Computed values

According to transition-state theory on r2SCAN+rVV10 (no better than guessing on published processes), the initial uptake of HfCl4 after the inhibitor 3-hexyne (100 Pa; a full layer wherever it stays) on bare Cu(111) versus methylated amorphous SiO2 (a model of SiOCH), with 2.8 Si-CH3 and 1.4 OH per nm² (precursor at 10 Pa) (remark: this method missed its lab check on sticking probabilities; first steps on ideal surfaces, not a film's selectivity; one patch of a glass that a learned potential made; the limits are for a further step that takes 1 s or no time; the slab may have a lower form; this approach missed its lab check on selectivity; uptake on Cu(111) is rough) has a lower limit of the common logarithm of the Cu(111)-to-SiOCH uptake-rate ratio at 250 °C of -9.1, a lower limit of the common logarithm of the Cu(111)-to-SiOCH uptake-rate ratio at 350 °C of -9.5, an upper limit of the common logarithm of the uptake rate on Cu(111) divided by that on SiOCH, 250 °C of 1.3 and an upper limit of the common logarithm of the uptake rate on Cu(111) divided by that on SiOCH, 350 °C of 1.5.